Computed values

* clean Al(111) single-crystal surface, ordered monolayer of the carboxylic acid C13H10O2 (R-COOH → RCOO* + ½ H2, R = biphenyl-4-yl), 4.15 molecules per square nanometre, with 2 in the computational cell: rev-vdW-DF2 (remark: not checked against measurements; a thicker slab binds a little more weakly) reaction energy per molecule relative to the uncoated surface and gas-phase molecules (negative = favorable) -2.45 eV, reaction energy per unit area relative to the uncoated surface and gas-phase molecules (negative = favorable) -10.2 eV/nm²
* added Ir atom in a-Ta36Si14N50, initially placed in the largest voids and relaxed, averaged over sites: PBEsol on r2SCAN geometries (remark: not checked against measurements; a learned potential made the glass; the glass settled further at some sites; an estimate, as the glass settled further at some sites) solution energy referenced to bulk Ir 0.33 eV
* a 5-atom Al cluster on bare C54-TiSi2(001), lowest form found, unreacted with the surface: r2SCAN+rVV10 (remark: this method missed its lab check; the thin slab distorts; the surface is metastable, as it has a lower form) formation energy per atom with respect to bulk metal -0.05 eV, cohesive energy per atom of the adsorbed cluster, including its bonding to the surface, vs. free atoms (positive = bound) 3.79 eV, energy required to break up into separate 3- and 2-atom clusters on the surface 0.26 eV
* amorphous 1:1:4 indium-gallium-zinc oxide, O atom (bonded to 2 In and 2 Zn; 3.07 Å from the defect) at an O vacancy holding two H (charge 0; as two H on metals; the missing O was bonded to 1 In, 1 Ga and 2 Zn; nearest metals Ga at 1.8 Å, Zn at 2.1 Å, In at 2.4 Å, Zn at 2.6 Å and Ga at 3.3 Å): r²SCAN (remark: such values missed their lab check; a learned potential made the glass; the sign means little, as η is near 1) C_Q(¹⁷O) 2.40 MHz, ηQ 0.93
* the product complex of the gas-phase ligand exchange TiHF3 + AlH3 → TiH2F2 + AlH2F, singlet: r2SCAN-D4//ωB97X-D3(BJ) (remark: not checked against measurements) ΔH_298 with respect to the isolated reactants -91.3 kJ/mol
* bare Cu(110), band of the rock of CH3 bonded to N (mixed with the antisymmetric N-C stretch of CH3 bonded to N; the 4th highest in wavenumber of 4 such; one mode per cell) at the reacting site after the step SiMe3(NMe2) → SiMe3* + NMe2*, 1.1 nm² cell: r2SCAN+rVV10 (remark: the product may have lower forms) assigned motion's contribution to the vibrational band 47 %
* isolated Nb adatom at the A-type step (square microfacet) of Ir(111): transition-state theory on RPBE with r2SCAN+rVV10's prefactor (remark: the same calculation in r2SCAN+rVV10 missed its lab check on barriers) Γ_hop per path on the terrace at 25 °C 18000 s⁻¹, Γ_hop per path on the terrace at 100 °C 810000 s⁻¹, Γ_hop per path on the terrace at 250 °C 6.3e+07 s⁻¹, Γ_hop per path on the terrace at 400 °C 7e+08 s⁻¹
* cubic VC in Fm-3m, boron interstitial, lowest-energy site, B coordinated by 4 C and 4 V, B from B2H6 with H2 as by-product: RPBE on rescaled r2SCAN geometries (remark: not checked against measurements; run without spin, though r2SCAN would give the crystal moments) E_sol (no ZPE) 1.70 eV, zero-point-corrected dissolution energy (zero-point term from r²SCAN) 1.41 eV
* a Ga vacancy near the interface of Al2O3 on Ga-terminated GaAs(001), 0.8 Å into the GaAs from interface 1, the upper cation-terminated (001) face of GaAs against Al2O3, at a site bonded to 2 As + 2 O: r²SCAN (remark: one site in one model; a metastable level in HSE06; includes a wider rearrangement of the stack; not converged with the cell's size; the same calculation in HSE06 missed its lab check) +1/0 CTL relative to the GaAs VBM 0.37 eV
* wz-CdSe (P6_3mc) with In substituting on 6.25% of the Cd sites, 1.1×10²¹ cm⁻³, without spin-orbit coupling, r2SCAN+rVV10 cell size and shape kept as before doping, periodically spaced neutral dopants: r²SCAN (remark: not checked against measurements) height of the Fermi level above the conduction band bottom for rigid-band doping of the pure crystal to the same free-electron density 1.498 eV, electronic density of states at EF from the undoped band structure, rigidly filled with the same number of conduction electrons 2.2e+21 per eV per cm³
* the reaction PH3* → PH2* + H* on Rh(100): harmonic transition-state theory on RPBE//rev-vdW-DF2 (remark: the saddle is mainly another motion than the bond's breaking) log10 of the rate constant of the forward reaction in s⁻¹ at 200 °C 11.6, log10 of the rate constant of the forward reaction in s⁻¹ at 300 °C 11.7, log10 of the rate constant of the forward reaction in s⁻¹ at 400 °C 11.8, log10 of the reverse rate constant in s⁻¹ at 300 °C, per site at unit coverages 5.4, reactive sticking coefficient at 300 °C (log10) 0.0
* m-HfO2, nickel interstitial, total magnetic moment 0 μB for q = +2 and 1 μB for q = +1: HSE (remark: a lower electronic state was found; the host also self-traps holes; such barriers missed their lab check, and real ones can be far lower) height of the crossing point above the initial-state minimum in the configuration coordinate diagram, hole capture at q = +1 0.37 eV, ΔEb for h⁺ capture (Marcus), initial charge state +1 0.34 eV
* Sn substituting for Al at the Σ5 (310)[001] symmetric tilt grain boundary in CsCl-type IrAl, one solute atom per 0.85 nm²: GGA-PBEsol (remark: not checked against measurements) effect of solute on work of separation, per solute atom, Rice-Wang (positive = cohesion-enhancing, negative = embrittling), ground-state solute site on either fracture surface -1.16 eV
* formation of [V(C5H7O2)(H2O)4]²⁺ and 2 H2O from [V(H2O)6]³⁺ and C5H7O2⁻ in aqueous solution, ligand, in any protonation state: acetylacetonate: LC-ωPBE-D3(BJ)/SMD//B3LYP-D4 with no outer waters (remark: the same calculation in ωB97M-V/SMD missed its lab check; the method's mean absolute error on like measurements is 10.4 log units) common logarithm of the equilibrium binding constant at 25 °C 27.0
* wurtzite AlN, gold-for-aluminum substitution, charge +1, spin 3/2, about C3v symmetry, nucleus: N with 3 Al at 1.89 to 1.90 Å and 1 Au at 2.12 Å, 2.12 Å from the atom with the most spin: HSE ¹⁴N A-tensor eigenvalue of smallest magnitude 0.17 MHz, ¹⁴N principal hyperfine coupling constant (middle by magnitude) 0.17 MHz, largest-magnitude principal component of the nitrogen-14 hyperfine interaction 17.3 MHz, core spin-polarisation contribution to the ¹⁴N Fermi contact term -7.08 MHz
* clean 4H-SiC (11-20), Si atom (bonded to 3 C and N) of intact adsorbed SiMe3(NMe2), coverage 0.93 × 10¹⁴ cm⁻²: PBEsol ΔSCF on r2SCAN+rVV10 geometries (remark: its lab check passed, but had no case like this; at best metastable, as a reacted form is lower) EB(Si 2p3/2) (adsorbate-free surface E_vac = 0, calibrated to one experimental line) 106.72 eV, silicon 2p3/2 core-electron binding energy shift (ΔCEBE) from the same level in the substrate 1.15 eV
* gas-phase addition W((CH3)3CN)2(N(CH3)2)2 + HCl → W((CH3)3CNH)((CH3)3CN)(N(CH3)2)2Cl: transition-state theory with Eckart tunneling on r2SCAN-D4//ωB97X-D3(BJ) (remark: not checked against measurements; overstated, as the saddle lies below the reactants; may be far slower at low pressure) log10(k∞/cm³ molecule⁻¹ s⁻¹) at 100 °C -9.4, log10(k∞/cm³ molecule⁻¹ s⁻¹) at 200 °C -9.5, log10(k∞/cm³ molecule⁻¹ s⁻¹) at 300 °C -9.8, log10(k∞/cm³ molecule⁻¹ s⁻¹) at 400 °C -10.2
* a-GaZnO (Ga:Zn = 5:1), O atom (neighbours Ga at 1.84 Å (which has 4 O), Ga at 1.94 Å (3 O), Ga at 1.98 Å (3 O); 2.49 Å from the defect) at an O vacancy with one H 2.0 Å away (charge -1; as H on metal; the missing O was bonded to 3 Ga; the metals nearest to the vacant site are Ga at 1.2 Å, Ga at 1.5 Å, Ga at 2.9 Å, Ga at 3.3 Å and Ga at 3.5 Å): r²SCAN (remark: not checked against measurements; a learned potential made the glass; metals trap two of the electrons; includes a lasting rearrangement of the glass; without the cell's charged background, about 0.2 eV higher per unit of positive charge; with the core hole its sign may differ) O 1s XPS binding energy shift (initial-state approximation) referenced to the mean of all O sites in the defect-free film 0.19 eV, ΔEB(O 1s, initial state) with respect to the same site in the defect-free cell -1.05 eV
* amorphous In-Ga-Zn oxide (In:Ga:Zn = 3:1:1), O vacancy with one H 2.9 Å away (charge 0; as H on metal; the missing O was bonded to 2 In, 1 Ga and 1 Zn; the metals nearest to the vacant site are Ga at 1.6 Å, In at 2.2 Å, In at 2.3 Å, Zn at 2.4 Å and Ga at 3.2 Å): HSE (remark: not checked against measurements; a learned potential made the glass; the structure isn't a minimum in HSE06; it may ionize in a larger cell) ΔE vs. the mean of the q+1 and q−1 charge states (state q never stable if ΔE > 0) 1.30 eV
* hexagonal La2O3, titanium-for-lanthanum substitution, charge 0, spin 1/2, about Cs symmetry, nucleus: La with 7 O at 2.37 to 2.79 Å, 3.95 Å from the atom with the most spin, mean of 2 alike: HSE integrated spin magnetization in the atom's Voronoi volume 0.002 electrons, d-projected spin magnetization within the atom's PAW sphere 0.001 electrons
* Si in Fd-3m, Ru on Si's site at the Lomer edge dislocation, Burgers vector 1/2⟨110⟩, line along ⟨110⟩, glide plane (001), core structure: 5/7 ring, one defect per 15.4 Å of line: r²SCAN (remark: the crystal between the cell's cores is strongly sheared) Ru nearest-neighbour distance at the dislocation core (q = 0) 2.23 Å, q_Löwdin(Ru) at the dislocation core, defect charge q = 0 0.08 e, distance of the lowest-energy site from the dislocation core centre, charge state 0 7.9 Å, excess Voronoi volume, in the undecorated dislocation core, of the lowest-energy site for defect charge 0 -1.8 %
* a shorted capacitor of tetragonal (P4mm) PbZr0.5Ti0.5O3 (001) between TiN(001) electrodes, 16 cation planes thick, ending in (Zr,Ti)O2 below and PbO above, ordered alloy, rock-salt TiN strained to fit the film, abrupt single-domain model, polarized toward the top interface: r2SCAN+rVV10 (remark: not checked against measurements; the electrode is strained by up to 5.5%) bulk-normalized out-of-plane polarization at the film's midplane 101 %
* (001)Si/HfSiO4 structure, O atom (bonded to 2 Si at 1.65 Å with an angle of 143°; 1.7 Å from the defect's centre; at the interface) at a Si dangling bond (backed by two Si and one O) (charge 0; spin moment 1 μB; 0.6 Å into the Si from the interface) in a stack: PBEsol ΔSCF on HSE06 geometries (remark: atoms' shifts narrowly missed their lab check; one small model of the interface) initial-state O 1s CLS vs. the mean line of the defect-free a-HfSiO4 interior 0.31 eV, final-state relaxation component of the oxygen 1s photoemission shift from the average line inside the amorphous HfSiO4 before the defect is introduced -0.72 eV
* α-quartz SiO2(0001) (9.7 geminal silanols nm⁻²), band of the O-H stretch of hydrogen-bonded OH bonded to Si (the lower in wavenumber of 2 such; 2 modes per cell) at the reacting site before the step O-H* + SiMe3(NMe2) → O-SiMe3* + HNMe2, 1.4 nm² surface cell: GGA-PBEsol (remark: not checked against measurements; rough, from few k-points) IIR per cell (in-plane, x + y) 4100 km/mol
* substrate-free alpha-Al2O3 film (R-3c corundum) with (01-12) orientation and 8 layers of cations, (a, b, c) = (4.8, 4.8, 13.0) Å for indexing, 2:1 Cl-for-O exchange on both faces, 1 O replaced per face per 24 Å² cell: r2SCAN+rVV10 (remark: not checked against measurements; the k-mesh can miss a band edge) mean electron affinity χ of the two faces, referenced to the bulk conduction band minimum 1.92 eV
* Re adsorbed on free-standing single-layer 2H-WS2: dielectric-dependent range-separated hybrid r2SCAN (remark: the same atoms are lower as another defect; such values missed their lab check) (+/0) level relative to the valence band maximum 1.43 eV, donor ionization energy (+/0) 1.50 eV, ε(+1/0) vs. vacuum -5.00 eV, acceptor ionization energy (0/-) 2.15 eV, (0/-) level's depth below the conduction band minimum 0.77 eV, ε(0/-1) vs. vacuum -4.28 eV
* amorphous Al3O3N, reaction Al-N + H2 → Al-H + H-N of one molecule with one Al-N bond, at one 1.97 Å bond picked as typical, with the attacked Al bonded to 3 O and 2 N, and the leaving N to 4 Al at angles of 88°, 98° and 124° to the bond: r2SCAN on r2SCAN+rVV10 geometries (remark: not checked against measurements; a learned potential made the glass; other bonds change too; the search is unsure in glasses with a metal) E(pre-reaction complex) − E(empty glass) − E(free molecule) 1.08 eV
* HCOO on Mo(321) with 3.0 preadsorbed (CH3)3CN per nm², supercell area of 1.67 nm²: rev-vdW-DF2 (remark: the layer rearranges into a higher form than its reference, and a lower one may exist; the layer has a lower arrangement that the search missed; the search may have missed a lower arrangement of the layer) shortest O–Mo bond length between adsorbate and surface 2.12 Å, maximum O–C bond distance in the adsorbate 1.27 Å, adsorbate C–H bond length 1.11 Å
* In-doped monoclinic HfO2 (P21/c) with In on 6.25% of cation sites and charge-compensating vacancies on 1.56% of O sites, in-plane lattice fixed to the polar phase's (111) plane at -2% biaxial strain, most stable orientation of this phase, one Hf30In2O63 special quasirandom structure: GGA-PBEsol (remark: not checked against measurements; the monoclinic phase is strongly distorted) total energy difference with respect to the Pca2_1 ferroelectric film -0.7 meV per formula unit
* rhombohedral GaInZnO4 in R3m, cerium-for-indium substitution, ordered cell, q = +1, no phonon-electron scattering, n_def = 1e20 cm⁻³, isotropic average: HSE06 (partly with r2SCAN force constants) + T-matrix and Boltzmann transport (remark: the same calculation in r2SCAN missed its lab check on dopants that give free carriers; the defect's scattering is probably a little low; the real, disordered material conducts heat much less well) κL (300 K, defect IFC perturbation only) 23.2 W/(m K)
* the reaction SiIOCH3* → SiOCH3* + I* on Si-terminated ZrSi2(021) (axes c < a < b): harmonic transition-state theory on optB88-vdW//rev-vdW-DF2 (remark: the same calculation in rev-vdW-DF2 missed its lab check on barriers) log10 of the rate constant of the forward reaction in s⁻¹ at 200 °C 10.1, log10 of the rate constant of the forward reaction in s⁻¹ at 300 °C 10.5, log10 of the rate constant of the forward reaction in s⁻¹ at 400 °C 10.8, log10 of the reverse rate constant in s⁻¹ at 300 °C, per site at unit coverages 3.3
* pristine (0001) facet of β-phase Si3N4, surface N atom (bonded to 3 Si; 0.4 Å below the adsorbate-free surface's top heavy atom; N-Si 1.73 to 1.93 Å) beside reacted MoF6 (split into F3Mo (on N) and 3 × F (on Si)), coverage 0.67 × 10¹⁴ cm⁻²: r2SCAN on r2SCAN+rVV10 geometries (remark: the surface is metastable, as it has a lower form; other products may be lower) Bader charge on N in the ground state -2.21 e, Bader charge on core-ionised N, counting the hole's positive charge -1.67 e